* GaAl2B2N5 (space group Cm), +1% uniaxial strain along [001]: LDA average electron effective mass 0.41 m0
* orthorhombic CO4Si (space group No. 20): PBEsol average electron effective mass 0.57 m0
* orthorhombic BaNiF4 (barium nickel fluoride) (space group No. 36), uniaxial strain ε = +0.75% along [100]: LAK (remark: doubtful) average electron effective mass 1.91 m0
* MgCd2ZnS4 (space group P3m1): r2SCAN+D3(BJ) average electron effective mass 0.20 m0
* hexagonal ordered Mo0.75W0.25S2 (space group No. 187): PBE+D3(BJ) average electron effective mass 0.59 m0
* orthorhombic ordered Sn0.75Ge0.25O2 (space group No. 71), (100) biaxial strain, ε = +1.5%: vdW-DF-C09 average electron effective mass 0.16 m0
* cubic CdF3K (space group No. 221): MS2 average electron effective mass 0.45 m0
* tetragonal ordered Hf0.5Zr0.5O2 (space group No. 88), uniaxial strain ε = +1.5% along [001]: PBE average electron effective mass 0.90 m0
* monoclinic Sc2TaNbO8 (scandium tantalum niobium oxide) (space group No. 3), uniaxial strain ε = +2.4% along [100]: PBEsol average electron effective mass 1.94 m0
* cubic Tl2LiScF6 (thallium lithium scandium fluoride) (space group No. 225), at 6 GPa: PBE average electron effective mass 0.42 m0
* TiSn3S8 (space group R-3m): r2SCAN average electron effective mass 0.58 m0
* CuPt-ordered Ga0.5Al0.5As: WC average electron effective mass 0.06 m0
* orthorhombic ordered MnS0.5Se0.5 (space group No. 21): RPBE average electron effective mass 1.19 m0
* rhombohedral LiNbO3 (space group No. 161): mBJ (remark: doubtful) average electron effective mass 1.13 m0
* TiSiO4 (space group C2), -1% biaxial strain in the (010) plane: PBEsol (remark: doubtful) average electron effective mass 1.99 m0
* rhombohedral Li8PbO6 (lithium lead oxide) (space group No. 148), +6.75% shear, axes [1-100] and [0001]: PBE+D3 average electron effective mass 0.68 m0
* rhombohedral Ge3N8Zr3 (space group No. 146), (0001) biaxial strain, ε = -2%: r2SCAN (remark: doubtful) average electron effective mass 1.63 m0
* cubic CsRbTiCl6 (cesium rubidium titanium chloride) (space group No. 216): PBEsol (remark: doubtful) average electron effective mass 2.39 m0
* hexagonal BiAlO3 (bismuth aluminum oxide) (space group No. 194), keeping the LuAlO3 lattice: r2SCAN+rVV10 average electron effective mass 0.28 m0
* LiBiBr4, sheet, -0.5% biaxial strain in its plane: LDA+SOC average electron effective mass 0.46 m0
* monoclinic GeO8Ti2Zr (space group No. 3), uniaxial strain ε = +3% along [010]: GLLB-SC average electron effective mass 1.62 m0
* monoclinic ordered Mg0.125Zn0.875O (space group No. 6): PBE average electron effective mass 0.17 m0
* orthorhombic ordered Zr0.75Hf0.25O2 (space group No. 25), uniaxial strain ε = +1% along [001]: RPBE average electron effective mass 0.86 m0
* Li3Ag2F5 (space group Immm), -0.8% biaxial strain in the (001) plane: PBEsol average electron effective mass 0.90 m0
* monoclinic Mg2CdZn3O6 (magnesium cadmium zinc oxide) (space group No. 8): vdW-DF-cx average electron effective mass 0.21 m0
* tetragonal ordered Ge0.2Si0.8C (space group No. 119): r2SCAN (remark: doubtful) average electron effective mass 0.30 m0
* monoclinic ordered Sn0.25Si0.75O2 (space group No. 12): WC average electron effective mass 0.37 m0
* orthorhombic Ge2Si (space group No. 44), at 4 GPa: PBEsol (remark: doubtful) average electron effective mass 0.25 m0
* orthorhombic BaPbZr2O6 (barium lead zirconium oxide) (space group No. 25), (001) biaxial strain, ε = +3%: r2SCAN (remark: doubtful) average electron effective mass 0.80 m0
* In7P4As2Sb (space group Cm): r2SCAN average electron effective mass 0.04 m0
* triclinic Cs4H4O16SSe3 (space group No. 1), +2.25% shear, axes [100] and [010]: PBEsol average electron effective mass 0.75 m0
* hexagonal MoSe2Te2W (space group No. 187): LDA (remark: doubtful) average electron effective mass 0.70 m0